Computed values

r²SCAN predicts that BaCaPdSi3 (Fmmm, #69) has a mean imaginary dielectric constant ε₂ due to interband transitions at wavelengths of 800 to 2500 nm of 17.
r²SCAN gives trigonal Ag$_2$Al$_2$LaMg (P-3m1, trigonal) a mean imaginary dielectric constant ε₂ due to interband transitions at wavelengths of 800 to 2500 nm of 32.
r²SCAN gives tetragonal Ni$_2$SnZr$_2$ (P4/mbm, tetragonal) a mean imaginary dielectric constant ε₂ due to interband transitions at wavelengths of 800 to 2500 nm of 34.
r²SCAN gives orthorhombic DyGePd$_2$ (Pnma, orthorhombic) a mean imaginary dielectric constant ε₂ due to interband transitions at wavelengths of 800 to 2500 nm of 31.
r²SCAN gives monoclinic Ce$_2$MoN$_6$Ta (P2$_1$/c, monoclinic) a mean imaginary dielectric constant ε₂ due to interband transitions at wavelengths of 800 to 2500 nm of 12.
r²SCAN gives orthorhombic ErGeNi (Pnma, orthorhombic) a mean imaginary dielectric constant ε₂ due to interband transitions at wavelengths of 800 to 2500 nm of 18.
r²SCAN gives tetragonal Ge$_2$Pt$_2$Th (P4/nmm, tetragonal) a mean imaginary dielectric constant ε₂ due to interband transitions at wavelengths of 800 to 2500 nm of 24.
r²SCAN gives hexagonal Cr$_4$GeInN$_2$ (P-6m2, hexagonal) a mean imaginary dielectric constant ε₂ due to interband transitions at wavelengths of 800 to 2500 nm of 32.
r²SCAN predicts that Nb2Ru2In (Cmcm) has a mean imaginary dielectric constant ε₂ due to interband transitions at wavelengths of 800 to 2500 nm of 36.
r²SCAN gives Co2ZnC (R3m) a mean imaginary dielectric constant ε₂ due to interband transitions at wavelengths of 800 to 2500 nm of 35.
r2SCAN+rVV10 predicts that trigonal GaPt$_2$Se$_3$ (P-3m1, trigonal) has a mean imaginary dielectric constant ε₂ due to interband transitions at wavelengths of 800 to 2500 nm of 33.
r²SCAN predicts that orthorhombic Ga$_4$HfRh (Cmcm, orthorhombic) has a mean imaginary dielectric constant ε₂ due to interband transitions at wavelengths of 800 to 2500 nm of 38.
r²SCAN gives monoclinic Ca$_3$Pd$_2$Si$_4$ (C2/m, monoclinic) a mean imaginary dielectric constant ε₂ due to interband transitions at wavelengths of 800 to 2500 nm of 23.
r2SCAN+rVV10 gives tetragonal AgCa$_2$NSr (P4/mmm, tetragonal) a mean imaginary dielectric constant ε₂ due to interband transitions at wavelengths of 800 to 2500 nm of 6.3.
r²SCAN predicts that tetragonal PdPtSr$_4$ (I4$_1$/amd, tetragonal) has a mean imaginary dielectric constant ε₂ due to interband transitions at wavelengths of 800 to 2500 nm of 29.
r²SCAN predicts that Mn2WAl (P4/mmm) has a mean imaginary dielectric constant ε₂ due to interband transitions at wavelengths of 800 to 2500 nm of 48.
r²SCAN gives orthorhombic MoPt$_2$Rh (Pmm2, orthorhombic) a mean imaginary dielectric constant ε₂ due to interband transitions at wavelengths of 800 to 2500 nm of 59.
r²SCAN gives HfTiPd4Al2 (P-6m2) a mean imaginary dielectric constant ε₂ due to interband transitions at wavelengths of 800 to 2500 nm of 22.
r²SCAN predicts that tetragonal Au$_5$Mg$_4$Zr (P4/mmm, tetragonal) has a mean imaginary dielectric constant ε₂ due to interband transitions at wavelengths of 800 to 2500 nm of 44.
r²SCAN gives tetragonal Cu$_2$Pd$_3$Zn (P4/mmm, tetragonal) a mean imaginary dielectric constant ε₂ due to interband transitions at wavelengths of 800 to 2500 nm of 26.
r²SCAN gives TaW3 (P4/mmm) a mean imaginary dielectric constant ε₂ due to interband transitions at wavelengths of 800 to 2500 nm of 30.
r2SCAN+rVV10 predicts that Sr2ZnInN (P21/m) has a mean imaginary dielectric constant ε₂ due to interband transitions at wavelengths of 800 to 2500 nm of 15.
r²SCAN predicts that tetragonal AgMg$_4$Pd$_5$ (P4/mmm, tetragonal) has a mean imaginary dielectric constant ε₂ due to interband transitions at wavelengths of 800 to 2500 nm of 20.
r²SCAN predicts that Ni4IrPd3 (I4/mmm) has a mean imaginary dielectric constant ε₂ due to interband transitions at wavelengths of 800 to 2500 nm of 59.